Calculated properties

Calculations on Ge(110), with one H on each top Ge atom, after replacing 0.7 H per nm² by Br (1.36 nm² cell) with r2SCAN+rVV10 (remark: from a provisional projection) yield an average back-bond ICOHP to Ge before surface modification (bonds that stay intact, surface Ge that receives 1 added Br) of -5.32 eV and a ⟨ICOHP⟩ of intact Ge–Ge backbonds, after modification, surface Ge with 1 added Br of -5.32 eV.